r²SCAN predicts that Mo on the Cu site in B2 CuPd (site fraction 1/16) has a substitutional energy of 0.27 eV.
r2SCAN+D3(BJ)-ATM+SOC predicts that Be substituting for Bi in Bi2O2Te (I4/mmm) (1 in 10) (remark: doubtful: it includes the strain energy of another functional's geometry) has a substitutional energy of -1.34 eV.
MACE-MPA-0 (machine-learned potential) gives Sc substituting for Zr in ZrPt5Sb (P4/mmm) (1 in 4) a substitutional energy of -0.34 eV.
r2SCAN+D3(BJ)-ATM gives P on the O site in pyrite-type IrO₂ (site fraction 1/16) a substitutional energy of 1.83 eV.